Computed values

According to r²SCAN ΔSCF, a Zn atom (neighbours O at 1.96, 1.99 and 2.08 Å; H at 1.61 Å; nearest metal Zn at 2.89 Å; 1.61 Å from the defect) at an O vacancy holding one H (charge -1; as H on metal; the missing O was bonded to 1 In and 2 Zn; nearest metals Zn at 1.9 Å, Zn at 2.2 Å, In at 2.4 Å, In at 2.8 Å and Zn at 3.1 Å) in amorphous multicomponent oxide with In, Ga and Zn cations in a mole ratio of 2:1:3 (remark: not checked against measurements; a learned potential made the glass; it may ionize in a larger cell; metals trap two of the electrons, and in HSE06 such forms are almost never as stable as charge +1; without the cell's charged background, about 0.2 eV higher per unit of positive charge) has a core-level Zn 2p binding-energy shift (relative to its element's mean in the defect-free film) of 0.32 eV.
According to r²SCAN+rVV10, the reaction O-[C3H9Si]* + Hf(NMe2)4 → O-Hf(NMe2)3* + [C3H9Si]NMe2 (Hf(NMe2)4 = tetrakis(dimethylamido)hafnium) at a full inhibitor layer of (dimethylamino)trimethylsilane (bound by SiMe3(NMe2) + H* → SiC3H9* + C2H7N; 2.7 per nm²), less one molecule per cell, on amorphous Al$_{2}$O$_{3}$ film surface with an areal OH density of 7.2/nm² (cell footprint 1.11 nm²) (remark: not checked against measurements; one patch of a glass that a learned potential made; the slab has a lower form) has a transition-state energy (relative to the separated reactants) of 0.11 eV, an activation barrier (from the adsorbed state) of 1.16 eV, a reaction energy (from the separated reactants to the adsorbed products) of -0.73 eV and a reaction energy (from the separated reactants to the separated products) of -0.44 eV.
According to r²SCAN+rVV10, NaCl-type AlN with 8.33% Ca and 8.33% Ti substitution on the cation sublattice (stress-free, Al$_{40}$Ca$_{4}$Ti$_{4}$N$_{48}$ SQS supercell, one configuration) has a mean Bader charge of Al of 2.53 e, a mean Bader charge of Ti of 2.10 e, a mean Bader charge of Ca of 1.37 e and a mean Bader charge of N of -2.40 e.
At the LAK + Boltzmann transport with a constant mean free path level, Chevrel-phase TlMo$_{6}$Se$_{8}$ (cell and coordinates from the r²SCAN meta-GGA) (remark: not checked against measurements) shows a transverse orbital magnetoresistance Δρ/ρ (averaged over three axes, with field times mean free path at 100 T nm) of 1.6 %, a transverse orbital magnetoresistance Δρ/ρ (averaged over three axes, with field times mean free path at 1000 T nm) of 43 %, a longitudinal orbital magnetoresistance Δρ/ρ (averaged over three axes, with field times mean free path at 100 T nm) of 0.65 % and a longitudinal orbital magnetoresistance Δρ/ρ (averaged over three axes, with field times mean free path at 1000 T nm) of 16 %.
At the r²SCAN ΔSCF on r²SCAN+rVV10 geometries level, a surface O atom (bonded to H and Si, and to Al of the adsorbate; donating an H bond to O; 0.2 Å below the adsorbate-free surface's top heavy atom) beside intact adsorbed Al2Me6 on α-cristobalite SiO2(101) with 4.9 single silanols per nm² (coverage 0.61 per nm²) (remark: its lab check passed, but had no case like this; partly dissociated, with a bond stretched by over 18%) shows a core-level O 1s binding energy (from the vacuum level of the adsorbate-free surface, calibrated to one measured line) of 539.47 eV, a core-level O 1s binding-energy shift (relative to the substrate's own line) of 1.50 eV, an initial-state part of the O 1s shift (relative to the substrate's own line) of 1.39 eV and a final-state (screening) part of the O 1s shift (relative to the substrate's own line) of 0.11 eV.
At the r²SCAN+rVV10//rev-vdW-DF2 level, cyclo[CH(SiCl)CHCHCHCH]* -> (Cp)* + SiCl* on Ni/Si-terminated NiSi(111) (remark: not checked against measurements) shows a reaction energy (each species adsorbed separately) of -0.99 eV.
According to r²SCAN, a Pt-for-Co substitution (Pt$_{Co}$) in CoSi (space group P2$_{1}$3) (remark: not checked against measurements) has a formation energy relative to that of Pt's most stable site (extreme Co-rich limit, where a native defect costs no energy) of 0.10 eV, a formation energy relative to that of Pt's most stable site (extreme Si-rich limit, where a native defect costs no energy) of 0.00 eV and a formation energy relative to that of Pt's most stable site (chemical potentials midway between their two extremes) of 0.00 eV.
According to PBEsol on r²SCAN geometries, Ag migration by the vacancy mechanism in W2C (space group P-31m) (on W's site, paired with a vacancy of W) (remark: the same calculation in r2SCAN missed its lab check) has an activation energy of diffusion at a fixed vacancy concentration of 2.87 eV.